{"formula": "BeMn4Se2Te3", "sg": "Cm", "case": "same cell size and shape as BeCd4Se2Te3", "xc": "hybrid DFT (HSE06)", "average nearest-neighbor distance [angstrom]": 2.578, "average of the 4 shortest interatomic distances from the Mn site [angstrom]": 2.740}